Computed values

According to GLLB-SC, a free-standing 2D crystal of monoclinic ordered W0.5Mo0.5S1.5Se0.5 (space group Cm, monoclinic) (layer count 2) has a calculated min. direct gap of 1.728 eV. According to DFT-PBEsol, trigonal Al2InP2As (11-20) (space group P3m1, trigonal) (4.0 Å thick film) has a calculated min. direct gap of 2.068 eV. At the HSE06@PBE level, GaAl2As3 (space group Imm2) shows a calculated min. direct gap of 2.148 eV. According to HSE03, a free-standing 2D crystal of hexagonal ordered In0.5Ga0.5Te (space group P6_3mc, hexagonal) (layer count 2) has a calculated min. direct gap of 1.514 eV. At the HSE06@PBE level, Cd3SSeTe (space group Imm2) shows a calculated min. direct gap of 1.179 eV. According to DFT (LDA), a free-standing 2D crystal of trigonal GaTlSSe (space group P3m1, trigonal) (1L) has a calculated min. direct gap of 0.341 eV. According to HSEsol, the (11-20) surface of In2GaAs3 (space group P3m1) (6.3 Å film) has a calculated min. direct gap of 1.288 eV. At the HSE03 level, a (001) film of SrO (about 13 Å thick) shows a calculated min. direct gap of 3.268 eV. At the DFT-PBEsol level, orthorhombic BAl2P2As (space group Imm2, orthorhombic) shows a calculated min. direct gap of 1.257 eV. According to r2SCAN+D3(BJ)-ATM, orthorhombic ordered Zr0.25Hf0.75O2 (space group Cmmm, orthorhombic) has a calculated min. direct gap of 4.337 eV. According to HSE06@PBE, theta-aluminium oxide (100) (11.6 Å thick film) has a calculated min. direct gap of 6.220 eV. Experiment gives bulk Al2O3 (hR10, R-3c) a band gap of 8.7 eV (ceramic, >99% purity). At the DFT-r2SCAN level, tetragonal trisodium orthovanadate (100) (space group I-42m, tetragonal) (5.0 Å thick film) shows a calculated min. direct gap of 3.423 eV.